crystal	symmetry	functional	result
Ba2Y2Mn4O11	Cmmm	r²SCAN+U	energy above the convex hull 20 meV/atom; calculated density 6.02 g/cm^3
Zr4Pt2N	Fd-3m	r2SCAN	imaginary part of the dielectric constant due to interband transitions at 0.5 eV 56; imaginary part of the dielectric constant due to interband transitions at 0.75 eV 56; imaginary part of the dielectric constant due to interband transitions at 1 eV 42; imaginary part of the dielectric constant due to interband transitions at 1.25 eV 28; imaginary part of the dielectric constant due to interband transitions at 1.5 eV 27; imaginary part of the dielectric constant due to interband transitions at 2 eV 19
Sr4Nb2O9	P63/m	r2SCAN	bulk modulus K 94 GPa
Y2Ni4AsP3	P-4m2	r2SCAN	unscreened free-electron (Drude) plasma energy 3.97 eV; unscreened plasma energy (minimum over polarisation directions) 3.26 eV; ħω of the lowest plasmon 18.55 eV; αs (opaque sample) 45 %; T_lum (film thickness 10 nm) 27 %; width of the hyperbolic region 0.00 eV
PbSnIBr3	Cmcm	HSE06	calculated minimum vertical gap between the valence and conduction bands 2.43 eV; calculated band gap including spin-orbit coupling 1.86 eV; calculated lowest direct energy gap with spin–orbit effects 1.89 eV
TlIn5S7	P21/m	r2SCAN	b-axis electron effective mass 0.30 mₑ; electron effective mass along [10−1] 0.46 mₑ; electron eff. mass (26° off the (100) normal) 0.70 mₑ
C12H12N2	P-1	r²SCAN+rVV10	energy separation between the two highest valence bands 0.00 eV
W2As3	C2/m	r2SCAN	average partial charge on tungsten by Bader partitioning 0.78 e; average partial charge on arsenic by Bader partitioning -0.52 e